{"formula": "cyclic C(CHCH3)CHCHCHCH adsorbed on the Ru(0001) surface", "xc": "RPBE//rev-vdW-DF2", "remark": "the same calculation in rev-vdW-DF2 missed its lab check on binding energies", "harmonic free energy of adsorption at 10 Pa and 200 °C [eV]": -0.32, "harmonic free energy of adsorption at 10 Pa and 300 °C [eV]": -0.02, "harmonic free energy of adsorption at 10 Pa and 400 °C [eV]": 0.28}
{"formula": "hydroxylated (101) face of α-cristobalite SiO2 with 4.9 OH nm⁻² present as single silanols", "case": "band of the O-H stretch of weakly hydrogen-bonded OH bonded to Si (one mode per cell) at the reacting site after the step O-H* + GaMe3 → O-GaMe2* + CH4, in-plane cell area of 1.6 nm²", "xc": "r²SCAN+rVV10", "remark": "such values missed their lab check in r2SCAN+rVV10; the product may have lower forms; rough for a hydrogen-bonded group", "band position with Morse anharmonic correction [cm^-1]": 3430}
{"formula": "Ir", "sg": "Fm-3m", "case": "free-standing 0.68 nm thick (110) film, 5 atomic layers, 300 K, current along [001]", "xc": "r²SCAN", "remark": "not checked against measurements; magnetic here, unlike the bulk, perhaps spuriously; functionals differ widely on its moments", "ballistic conductance per unit width [G₀/nm]": 11.4, "specific ballistic conductance Gb/A [×10¹⁵ S/m²]": 1.30, "area-normalized ballistic conductance relative to bulk": 0.642, "bulk-normalized conductivity (CRTA, same τ as bulk)": 0.429, "ratio of majority-spin to total ballistic conductance [%]": 52}
{"formula": "pristine Mo(110)", "case": "N atom (in C2H6N; bonded to 2 C, and to 2 Mo of the surface) of the adsorbed product of the step SiMe3* → SiMe2* + Me* (earlier: SiMe3(NMe2) dissociates at its bond to NMe2), 0.89 nm⁻² coverage", "xc": "r²SCAN ΔSCF on r²SCAN+rVV10 geometries", "remark": "not checked against measurements; the product may have lower forms", "N 1s BE shift from N attached to 2 C and one Si in TMSDMA vapor, after addition of the adsorbate-free substrate's work function [eV]": -0.65, "N 1s XPS binding energy shift due to initial-state effects, relative to N attached to 2 C and Si in N-(trimethylsilyl)dimethylamine (TMSDMA) vapor, with the surface's pre-adsorption work function added [eV]": 2.29, "final-state contribution to the N 1s core-level shift relative to N bonded to 2 C and Si in gas-phase SiMe3(NMe2) (work function of the adsorbate-free surface added) [eV]": -2.94}
{"formula": "ZrO2", "sg": "Pca21, No. 29", "case": "Al-for-Zr substitution", "xc": "DD-RSH-CAM", "distance between Al and its nearest neighbor O in the +1 charge state [angstrom]": 1.82, "Δr(Al) from the lattice site, q = +1 [angstrom]": 0.48, "distance between Al and its nearest neighbor O in the -1 charge state [angstrom]": 1.89, "Δr(Al) from the lattice site, q = -1 [angstrom]": 0.25}
{"formula": "Al3Sc", "sg": "Pm-3m", "case": "W on Al's site", "xc": "PBEsol + defect scattering theory", "remark": "not checked against measurements", "residual resistivity per atomic percent in the dilute limit [μΩ cm per at.%]": 27.2}
{"formula": "gas-phase reaction Pb(NMe2)2 → PbH(NMe2) + MeN=CH2", "xc": "CCSD(T)//PBE0-D3(BJ)", "remark": "not checked against measurements", "single-step barrier height in enthalpy at 298 K [kJ/mol]": 126.8}
{"formula": "Ta3N5", "sg": "Cmcm, No. 63", "case": "Ti-for-Ta substitution, 4c site, 6 nitrogen neighbours, average distance 2.08 Å, chemical potentials fixed at the pure-element values", "xc": "rev-vdW-DF2 with HSE06 band edges", "remark": "not checked against measurements", "ΔHf (EF = E_VBM + Eg/2) [eV]": 0.18, "favored charge state for the Fermi level at the gap center [e]": -1}
{"formula": "β-Si3N4", "case": "Ir-for-Si substitution, spin magnetic moments of 1 and 2 μB in charge states 0 and -1, respectively", "xc": "DD-r²SCAN", "remark": "the spin is unsure; such barriers missed their lab check, and real ones can be far lower", "Marcus barrier for hole capture in charge state -1 [eV]": 1.90}
{"formula": "a-In–Ga–Zn–O with cation ratio In:Ga:Zn = 4:2:3", "case": "O atom (neighbours In at 2.05 Å (which has 4 O), In at 2.07 Å (6 O), In at 2.10 Å (5 O); 2.6 Å from the defect) at an O vacancy (charge 0; the missing O was bonded to 1 In, 1 Ga and 1 Zn; nearest metals Ga at 1.5 Å, Zn at 1.6 Å, In at 2.1 Å, In at 3.2 Å and In at 3.4 Å)", "xc": "r²SCAN with half a core hole", "remark": "such values missed their lab check; a learned potential made the glass", "E_onset(with defect) − E_onset(without defect) for the same atom's O K-edge absorption [eV]": -0.32, "O K-edge XAS spectral centroid relative to that of the same atom in the absence of the defect [eV]": -0.32}
{"formula": "atomic I adsorbed on Si-terminated C49-TiSi2(021) (axes a < c < b)", "xc": "RPBE//rev-vdW-DF2", "remark": "the same calculation in rev-vdW-DF2 missed its lab check on binding energies", "harmonic free energy of adsorption at 10 Pa and 200 °C [eV]": -1.20, "harmonic free energy of adsorption at 10 Pa and 300 °C [eV]": -1.00, "harmonic free energy of adsorption at 10 Pa and 400 °C [eV]": -0.79}
{"formula": "gas-phase DEA channel TeH(NCO) + e⁻ → TeH⁻ + NCO", "xc": "B2GP-PLYP-D3(BJ)//ωB97X-D3(BJ)", "remark": "not checked against measurements", "thermodynamic energy threshold E_thr at 0 K [eV]": 0.56}